Simulation summary

## orthorhombic CuCo (No. 51)
DFT-r2SCAN results
lowest zone-center optical phonon frequency (negative if imaginary): 60.41 cm⁻¹

## monoclinic Ta2NiAs (No. 11)
DFT-r2SCAN results
min. Ta–1NN distance: 2.575 angstrom
d_max from Ta to its first coordination shell: 3.105 angstrom

## hexagonal Fe3SnTe2 (No. 194)
DFT-HSE06 results
remark: doubtful: it includes the strain energy of another functional's geometry
formation enthalpy: 0.04 eV/atom

## trigonal KAlBiH (No. 156)
PET-OMat-S (machine-learned potential) results
G_Hill: 12.05 GPa
aggregate Young's modulus Y (VRH): 30.01 GPa
C11: 53.22 GPa
C12: 17.55 GPa
C13: 11.03 GPa
C33: 18.18 GPa

## Ca3MgTe4O16 (C2)
mBJ results
remark: doubtful
harmonic average of the effective mass of holes over crystal directions: 3.572 m₀

## trigonal Pb3Zn3Se4Te2 (No. 156)
PET-OMAD-S (machine-learned potential) results
formation enthalpy: -0.37 eV/atom

## tetragonal Ti2TaFe (No. 123)
DFT-HSE06 results
density of states within about 0.2 eV of the Fermi energy: 0.481 states/eV per atom
average electron speed at the Fermi level: 5.030 10⁵ m/s

## rhombohedral CdIn4P4S (No. 160), under biaxial strain of +1% in the (0001) plane
DFT-r2SCAN results
theoretical energy band gap: 0.88 eV

## antifluorite K2ReCl6, uniaxially strained by +3% along [001], zero transverse strain
DFT-PBEsol results
remark: not the ground state
largest on-site spin moment: 2.296 μ_B
E_strained − E_unstrained: 1.250 meV atom⁻¹
uniaxial stress (tension positive): 0.638 GPa
measured: unstrained K2ReCl6 (Fm-3m): ordered moment 2.7 μB (for Re, neutron diffraction)

## orthorhombic Zn3Hg2S4Te (No. 44), under biaxial strain of +0.8% in the (001) plane
Stillinger-Weber (force field) results
average volume per atom: 23.5 Å³/atom

## HfPd (P4/nmm), +1.5% biaxial strain in the (110) plane
DFT (LDA) results
density of states within about 0.2 eV of the Fermi energy: 0.902 states/eV per atom

## tetragonal HfTiO4 (No. 113), +1.6% equibiaxial strain in (001), other strain components zero
DFT-PBEsol results
remark: without LO-TO splitting
maximum zone-center phonon frequency (no LO-TO splitting): 762 cm⁻¹

## orthorhombic Ga3AlPAs3 (No. 25), +1.5% axial strain in the [100] direction
SCAN results
E_strained − E_unstrained: 1.853 meV atom⁻¹
uniaxial stress (tension positive): 1.842 GPa

## tetragonal W5P4 (No. 87)
DFT-r2SCAN results
density of states within about 0.2 eV of the Fermi energy: 0.309 states/eV per atom

## orthorhombic C6H11NO2 (No. 33), pressurized to 2 GPa
M06-SX results
theoretical minimum vertical band gap: 6.934 eV

## cubic Fr2NiF6 (No. 225), under biaxial strain of -0.75% in the (001) plane
BEEF-vdW results
harmonic average of the effective mass of holes over crystal directions: 3.778 m₀

## GeC (P3m1), at 4 GPa
HISS results
theoretical energy band gap: 3.22 eV

## orthorhombic Ba2HfS4 (No. 55)
DFT-PBEsol results
average volume per atom: 26.5 Å³/atom

## triclinic C5H16N2O10P2 (No. 2), pressurized to 1 GPa
optPBE-vdW results
remark: doubtful: the cell isn't fully relaxed
harmonic average of the effective mass of holes over crystal directions: 7.910 m₀

## tetragonal Pd5AuIn4 (No. 123)
MS-B86bl results
density of states within about 0.2 eV of the Fermi energy: 0.345 states/eV per atom

## Zr4TiIn5 (P4/mmm)
SevenNet-0 (machine-learned potential) results
average volume per atom: 21.6 Å³/atom

## L12 TiCo3 (No. 221), under biaxial strain of -1.5% in the (110) plane
MVS results
remark: doubtful
total magnetic moment per atom: 0.70 μB/atom

## monoclinic H2CdF4 (No. 12), at the lattice parameters of H2HgF4
HSE06+D3(BJ) results
theoretical energy band gap: 6.26 eV

## trigonal BaOsGeO6 (No. 149)
DFT-PBEsol results
average volume per atom: 14.4 Å³/atom